DFT results

Within HSE06, Ni3Ag3Sn2 (R-3m) is found to have a theoretical energy gap of 0.00 eV.